Simulation summary

* La3YO6 (Ia-3, No. 206): DFT (r2SCAN) gap slope with pressure -4.6 meV/GPa, calculated gap slope with log volume 0.56 eV, hydrostatic bulk modulus 123 GPa
* HgAlF5 (Immm, No. 71): r²SCAN+SOC valence spin splitting 0.00 meV, valence spin splitting coefficient α 0.00 eV Å, conduction spin splitting 0.00 meV, conduction spin splitting coefficient α 0.00 eV Å
* TlCu3Se2 (C2/m, No. 12): DFT (r2SCAN) electron effective mass 0.36 electron masses
* K6SrCl8 (Fm-3m, No. 225): r²SCAN+rVV10 electron effective mass 0.47 electron masses
* Am2AlH7 (C2/c, No. 15): DFT (r2SCAN) other spins edge below the valence band top 3.02 eV, other spins edge above the conduction band bottom 0.64 eV
* YCo2Ga3 (P6/mmm): DFT (r2SCAN) field gradient Vzz (Y) 11.8 ×10²¹ V/m², field gradient's asymmetry (Y) 0.00, field gradient Vzz (Co) 4.96 ×10²¹ V/m², field gradient's asymmetry (Co) 0.00, quadrupole coupling size (Co) 50.4 MHz, highest NQR line (Co) 10.8 MHz
* MgMoF5 (P21/c, No. 14): r²SCAN+U nearest neighbours (Mg–F) 1.92 Å, nearest neighbours (Mo–F) 2.01 Å
* YPSe2S2 (P-1): r²SCAN+rVV10 mean Bader basin volume (Y) 15.0 Å³, mean Bader basin volume (P) 12.5 Å³, mean Bader basin volume (Se) 34.1 Å³, mean Bader basin volume (S) 29.3 Å³